Computed values

At the PBEsol ΔSCF on r²SCAN geometries level, a Ta atom (bonded to 2 O at 2.07 to 2.11 Å, 4 N at 2.12 to 2.52 Å and 1 Ta at 2.78 Å; bonded to the added O; in the electrode's outer plane) at O on N's site (in the electrode's outer plane) in a stack of monoclinic HfO2(001) sandwiched between TaN(001) electrodes (remark: atoms' shifts narrowly missed their lab check; one small model of the interface; the stack has a lower, rebuilt form) shows a Ta 4f binding energy shift with respect to the same atom without the defect of 0.14 eV, an initial-state Ta 4f binding energy shift relative to the same atom in the defect-free structure of 0.29 eV and a final-state (screening) contribution to the Ta 4f binding energy shift relative to the same atom in the defect-free structure of -0.15 eV.
According to r²SCAN ΔSCF, a Ta atom (bonded to 6 O at 1.86 to 2.22 Å; 3.5 Å into the amorphous Ta2O5 from the electrode's outer plane) in a stack of TiN(001)–amorphous Ta2O5–TiN(001) junction with O added at an areal density of 5.2 nm⁻² (remark: atoms' shifts narrowly missed their lab check; one small model of the interface; the shift's zero is unsure by a few tenths of an eV) has a ΔBE(Ta 4f) vs. the mean in amorphous Ta2O5 at 3–5.5 Å from the metal of -0.41 eV.